Calculated properties

r2SCAN predicts that cubic Ta2Ag2O7 [Fd-3m, No. 227] (remark: the magnetic order is undecided) has a magnetic moment per atom of 0.18 μ_B/atom. HSE06+D3 predicts that trigonal AgI [P-3m1, No. 164] has a magnetic moment per atom of 0.00 μ_B/atom. PBEsol predicts that tetragonal Hg2Pd5Ge [P4/mmm, No. 123] has a magnetic moment per atom of 0.00 μ_B/atom. r2SCAN predicts that tetragonal Al2TaTi [P4/mmm, No. 123] has a magnetic moment per atom of 0.00 μ_B/atom. r2SCAN+D3 predicts that tetragonal Hf17Te18 [P4mm, No. 99] has a magnetic moment per atom of 0.00 μ_B/atom. r2SCAN predicts that Ca2Cu2Al [Immm] has a magnetic moment per atom of 0.00 μ_B/atom. r2SCAN+rVV10 predicts that cubic GaVRu2 [Fm-3m, No. 225] has a magnetic moment per atom of 0.00 μ_B/atom. r2SCAN gives rhombohedral BaHfB2O6 [R-3c, No. 167] a magnetic moment per atom of 0.00 μ_B/atom. r2SCAN predicts that cubic Ga3Zr [Pm-3m, No. 221] has a magnetic moment per atom of 0.00 μ_B/atom. r2SCAN gives monoclinic AlSbO4 [P2/c, No. 13] a magnetic moment per atom of 0.00 μ_B/atom. HSE06 predicts that monoclinic V3Ca2O8 [C2/m, No. 12] (remark: the magnetic order is undecided) has a magnetic moment per atom of 0.23 μ_B/atom. r2SCAN+rVV10 gives monoclinic Ra2Ba2O7 [C2/m, No. 12] a magnetic moment per atom of 0.00 μ_B/atom.